DFT results

At the HISS + transition-state theory with a kT/h prefactor level, a regular Si-N bond near the interface of nitrided SiO2 on the polar faces of 4H-SiC (0.3 Å into the amorphous SiO2 from interface 1, the Si face, (0001), of 4H-SiC against nitrided SiO2, total charge 0, reaction: Si-N + H2 → Si-H + H-N) (remark: one path at one site in one model; more than one step, with one saddle converged; not checked against measurements) shows a log₁₀ of the forward reaction rate (s⁻¹) including zero-point energy at 125 °C of -14.8, a log₁₀ of the forward reaction rate (s⁻¹) including zero-point energy at 400 °C of -3.3, a zero-point-corrected log10 of the reverse reaction rate in s⁻¹ at 125 °C of -4.7 and a zero-point-corrected log10 of the reverse reaction rate in s⁻¹ at 400 °C of 2.7.
At the r2SCAN + transition-state theory with a kT/h prefactor level, a threefold-coordinated Si with two O and one Si neighbours and an unpaired dangling bond, near the SiO2/Si(110) interface (1.4 Å into the amorphous SiO2 from interface 1, total charge 0, reaction: Si• + HF → Si-F + H) (remark: one path at one site in one model; the released atom ends up bonded, not free; more than one step, with one saddle converged; not checked against measurements) shows a log₁₀ of the forward reaction rate (s⁻¹) including zero-point energy at 125 °C of 10.8, a log₁₀ of the forward reaction rate (s⁻¹) including zero-point energy at 400 °C of 11.9, a zero-point-corrected log10 of the reverse reaction rate in s⁻¹ at 125 °C of -6.5 and a zero-point-corrected log10 of the reverse reaction rate in s⁻¹ at 400 °C of 1.7.
At the HISS + transition-state theory with a kT/h prefactor level, a Si dangling bond (backed by three O) near the interface of SiO2 on Si0.75Ge0.25(001) strained to Si (3.6 Å into the amorphous SiO2 from interface 2, total charge 0, reaction: Si• + H2 → Si-H + H) (remark: one path at one site in one model; the same calculation in HSE06 missed its lab check) shows a log₁₀ of the forward reaction rate (s⁻¹) including zero-point energy at 125 °C of 8.0 and a log₁₀ of the forward reaction rate (s⁻¹) including zero-point energy at 400 °C of 10.3.
At the r2SCAN+rVV10 + transition-state theory with a kT/h prefactor level, a regular Zn-O bond near the interface of amorphous SiO2 on amorphous InGaZnO4 (model 2) (0.1 Å into the amorphous SiO2 from interface 1, total charge 0, reaction: Zn-O + H2 → Zn-H + H-O) (remark: one path at one site in one model; may include a change elsewhere in the stack; not checked against measurements) shows a log₁₀ of the forward reaction rate (s⁻¹) including zero-point energy at 125 °C of -5.5, a log₁₀ of the forward reaction rate (s⁻¹) including zero-point energy at 400 °C of 2.3, a zero-point-corrected log10 of the reverse reaction rate in s⁻¹ at 125 °C of -1.7 and a zero-point-corrected log10 of the reverse reaction rate in s⁻¹ at 400 °C of 4.5.
At the RPBE + transition-state theory with a kT/h prefactor level, Si_2O≡Si dangling bond near the interface in Si(001)/SiO2/HfO2 (0.6 Å into the Si from interface 1, the upper (001) face of Si against SiO2, total charge 0, reaction: Si-H + H2O → Si-OH + H2) (remark: one path at one site in one model; not checked against measurements) shows a log₁₀ of the forward reaction rate (s⁻¹) including zero-point energy at 125 °C of -26.3 and a log₁₀ of the forward reaction rate (s⁻¹) including zero-point energy at 400 °C of -10.0.